Compound & Space group & Theory & Formation energy referenced to the P$\bar{4}$m2 phases of InGaP$_2$ and InGaAs$_2$ [meV atom⁻¹] \\
\hline
InGaAsP & I212121 & PET-OMAD-S (machine-learned potential) & 1.011 \\